According to r²SCAN+rVV10, rock-salt LaAs [Fm-3m] has a bulk modulus of 72 GPa. Measurements on it find a bulk modulus of 92 GPa.
According to r2SCAN meta-GGA, Ca2YCu3O6 [C2/m] has a bulk modulus of 144 GPa.
At the r2SCAN meta-GGA level, TlSbO2 [C2/c] shows a bulk modulus of 18 GPa.
According to r2SCAN meta-GGA, BaO [F-43m] has a bulk modulus of 53 GPa. Measurements on BaO (Fm-3m) find a bulk modulus of 72 GPa (adiabatic).
At the r2SCAN meta-GGA level, cubic Cs₈SnSb₄ [Fd-3m] shows a bulk modulus of 10 GPa.
At the r2SCAN meta-GGA level, rhombohedral Ti₆NbCN₆ [R3m] shows a bulk modulus of 295 GPa.
According to r2SCAN meta-GGA, cubic LuY₆SbSe₇ [F-43m] has a bulk modulus of 68 GPa.
At the r2SCAN meta-GGA level, Na4Ba3Ge2N6 [C2/m] shows a bulk modulus of 69 GPa.
According to r2SCAN meta-GGA, cubic BaSrBiAlO₆ [F-43m] has a bulk modulus of 151 GPa.
According to r²SCAN+rVV10, tetragonal Mg₃CdTe₄ [P-4m2] has a bulk modulus of 40 GPa.
According to r2SCAN meta-GGA, monoclinic Sc₄Ga₄Ti₇GeNb₄Sb₄O₄₈ [Cm] has a bulk modulus of 200 GPa.
According to r²SCAN+U, orthorhombic Bi₂Ti₂O₇ [P2₁2₁2₁] has a bulk modulus of 123 GPa.
At the r2SCAN meta-GGA level, tetragonal PmPt₂B₂C [I4/mmm] shows a bulk modulus of 211 GPa.
At the r2SCAN meta-GGA level, hexagonal CoBe₄Al [P-6m2] shows a bulk modulus of 153 GPa.
At the r2SCAN meta-GGA level, orthorhombic GaAlI₄ [Pnna] shows a bulk modulus of 5 GPa.
According to r²SCAN+D4, trigonal ScSiTe [P-3m1] has a bulk modulus of 37 GPa.
At the r²SCAN+U level, monoclinic Co₂MnGa₂O₈ [C2/m] shows a bulk modulus of 151 GPa.
According to r²SCAN+U, monoclinic MgNiP₂O₇ [C2] has a bulk modulus of 140 GPa.
At the r²SCAN+rVV10 level, orthorhombic Ag₂SnTe₃ [Cmc2₁] shows a bulk modulus of 43 GPa.
At the r2SCAN meta-GGA level, Hf5Ge3N [P63/mcm] shows a bulk modulus of 165 GPa.
According to r²SCAN+rVV10, monoclinic Mg₁₁HgAs₈ [C2] has a bulk modulus of 55 GPa.
At the r²SCAN+U level, monoclinic Fe₂CrTi₂O₈ [Pc] shows a bulk modulus of 190 GPa.
At the r2SCAN meta-GGA level, monoclinic GeSi₂O₆ [C2] shows a bulk modulus of 42 GPa.
According to r²SCAN+rVV10, orthorhombic Rb₂PdP₂ [Cmcm] has a bulk modulus of 26 GPa.